formula & system & theory & surface energy γ [J/m2] \\
\hline
(100) beta-GaAgO2 surface & 8.2-Å-thick slab & SevenNet-0 (machine-learned potential) & 0.7 \\